We ran r²SCAN on ThCuAsO (space group P4/nmm) and found that its heat of formation is -2.12 eV atom⁻¹.
When TaRuGe (space group Pnma) is calculated with r²SCAN, the heat of formation is -0.40 eV atom⁻¹.
We ran r2SCAN+rVV10 on SbS2 (space group C2/m) and found that its heat of formation is -0.23 eV atom⁻¹.
We ran PBEsol on TiAuAl (space group F-43m) and found that its heat of formation is -0.45 eV atom⁻¹.
When ScGaBr6 (space group P312) is calculated with r2SCAN+D4, the heat of formation is -1.40 eV atom⁻¹.
When Bi2TeO4Br2 (space group Imm2) is calculated with r2SCAN+rVV10, the heat of formation is -1.12 eV atom⁻¹.
We ran r2SCAN+rVV10 on Hg3Br2 (space group C2/m) and found that its heat of formation is -0.38 eV atom⁻¹.
We ran r2SCAN+rVV10 on WB2Se3S (space group P3m1) and found that its heat of formation is -0.43 eV atom⁻¹.
When Ti3Ni16Ru4P6 (space group I4mm) is calculated with r²SCAN, the heat of formation is -0.56 eV atom⁻¹.
We ran r2SCAN+rVV10 on K6ZnS4 (space group P6_3mc) and found that its heat of formation is -1.29 eV atom⁻¹.
We ran r2SCAN+rVV10 on Rb4HCl2 (space group R-3m) and found that its heat of formation is -1.34 eV atom⁻¹.
We ran r2SCAN+rVV10 on NaBeP (space group P6_3/mmc) and found that its heat of formation is -0.59 eV atom⁻¹.
When BaAg2Ge2 (space group I4/mmm) is calculated with PBEsol, the heat of formation is -0.38 eV atom⁻¹.
When wurtsalt ZnZrN2 (space group P3m1) is calculated with r²SCAN, the heat of formation is -1.12 eV atom⁻¹.
We ran r²SCAN on HfGeSi (space group Cmcm) and found that its heat of formation is -0.53 eV atom⁻¹.
We ran HSE06+D3 on NaMgSb (space group Pnma) and found that its heat of formation is -0.64 eV atom⁻¹.